First-principles data

According to DFT (r2SCAN), rhombohedral cobalt ruthenium sulfide (Co₃RuS₈) (R-3) has a local magnetic moment on Co of 1.09 μB and a local magnetic moment on Ru of -0.10 μB.

At the DFT (r2SCAN) level, V3MoRh2 (Cmmm) shows a local magnetic moment on Mo of -0.47 μB.

According to r2SCAN+U+rVV10, CsTlWBr6 (P-31c) has a local magnetic moment on W of 1.42 μB.

At the DFT (r2SCAN) level, monoclinic lithium calcium plutonium oxide (LiCa₂PuO₆) (P2₁/c) shows a local magnetic moment on Pu of 1.14 μB.

According to DFT (r2SCAN), Cu2InRuO6 (P-1) has a local magnetic moment on Ru of 1.27 μB.

According to DFT (r2SCAN), monoclinic sodium yttrium manganese selenide (Na₂YMnSe₄) (P2/m) has a local magnetic moment on Mn of 4.06 μB.

According to r2SCAN+U+rVV10, monoclinic thallium titanium chloride (Tl₃TiCl₆) (P2₁/c) has a local magnetic moment on Ti of 0.83 μB.

At the r2SCAN+U+rVV10 level, tetragonal MnCs₂I₂Br₄ (I4/mmm) shows a local magnetic moment on Mn of 3.88 μB, a local magnetic moment on I of -0.27 μB and a local magnetic moment on Br of -0.08 μB.

At the r2SCAN+U level, trigonal sodium calcium plutonium chloride (NaCaPuCl₆) (P-31c) shows a local magnetic moment on Pu of 4.72 μB.

According to DFT (r2SCAN), tetragonal intermetallic FePd₆Ga (P4/mmm) has a local magnetic moment on Fe of 3.58 μB.

At the DFT (r2SCAN) level, GdCmV2O8 (I-4m2) shows a local magnetic moment on Gd of 6.88 μB and a magnetic moment per Cm site of -6.43 μB.

According to r2SCAN+U, monoclinic Cr₄Cu₂CaBa₄F₂₈ (C2) has a local magnetic moment on Cu of -0.79 μB.

At the DFT (r2SCAN) level, Hf2IrAl3 (P63/mmc) shows a local magnetic moment on Hf of 0.30 μB and a local magnetic moment on Ir of 0.12 μB.

According to r2SCAN+rVV10, BaAg2VSe3S (P1) has a local magnetic moment on V of 1.04 μB and a local magnetic moment on S of -0.04 μB.

At the DFT (r2SCAN) level, Fr2Pu2O7 (C2/m) shows a local magnetic moment on Pu of 1.74 μB.

At the DFT (r2SCAN) level, orthorhombic intermetallic Ni₃Pt (Pmmn) shows a local magnetic moment on Pt of 0.41 μB.

At the DFT (r2SCAN) level, orthorhombic intermetallic CeY₂Pb₇ (Cmmm) shows a local magnetic moment on Ce of 1.02 μB.

According to DFT (r2SCAN), CaNi4Cu (F-43m) has a local magnetic moment on Ca of -0.04 μB and a local magnetic moment on Ni of 0.53 μB.

At the DFT (r2SCAN) level, tetragonal intermetallic RuZn₃ (I4/mmm) shows a local magnetic moment on Ru of 0.50 μB.

According to DFT (r2SCAN), monoclinic intermetallic Fe₈Co₂Zn (C2/m) has a local magnetic moment on Co of 1.98 μB and a local magnetic moment on Zn of -0.09 μB.

At the r2SCAN+U level, KCeMgBr6 (P-31c) shows a local magnetic moment on Ce of 1.01 μB.

At the r2SCAN+rVV10 level, triclinic C₁₂H₁₂Cl₄N₂O₂Pu (P-1) shows a local magnetic moment on Pu of 1.62 μB and a local magnetic moment on O of -0.10 μB.

According to DFT (r2SCAN), orthorhombic nickel palladium vanadium selenide (NiPdVSe₄) (Imma) has a local magnetic moment on Ni of 0.38 μB, a local magnetic moment on Pd of -0.18 μB and a local magnetic moment on V of 1.59 μB.

According to r2SCAN+rVV10, rhombohedral intermetallic La₂FeCo (R3m) has a local magnetic moment on Fe of 2.42 μB and a local magnetic moment on Co of 1.35 μB.